First-principles data

At the PBEsol level, SnSi2C3 (Imm2, No. 44) shows a bulk elastic modulus of 190 GPa. At the PBEsol level, cobalt monoboride (Pnma, No. 62) (uniaxial strain ∥ [010]: +2.4%) shows a computed bandgap energy of 0.00 eV. Measurements on unstrained CoB (Pnma) find a band gap of 0 eV (a metal, no gap).